First-principles data

crystal, symmetry, case, functional, remark, result, lab value
Ge4SSeTe2, R3m, under 1.5 GPa, HSE06 hybrid DFT, -, theoretical smallest direct gap 0.864 eV, -
Al5P4As, I-4m2, at 3 GPa, DFT (PBEsol), -, theoretical band gap 1.3 eV, -
Cs2PbCl6, P-3m1, -, optB86b-vdW, doubtful, hole mass (harmonic mean over directions) 2.237 m_e, -
TiNbS, P4/nmm, -, r2SCAN+D3(BJ), -, volume 16 Å³ per atom, -
Cu2ZnSnSe3Te, Cm, -2.4% biaxial strain in the (001) plane, HSE06 hybrid DFT, doubtful, theoretical smallest direct gap 0.609 eV, -
GaSiCN, P3m1, lattice parameters set to AlSiCN values, M06-HF, -, theoretical band gap 9.5 eV, -
PbSiC3, R-3m, -, DFT-LDA, -, density of states within about 0.2 eV of the Fermi level 0.109 states/eV per atom, -
SnO2 (tin dioxide), C2/m, -, r2SCAN meta-GGA, -, theoretical smallest direct gap 2.216 eV, "SnO2 (rutile, P42/mnm): band gap = 3.5 eV"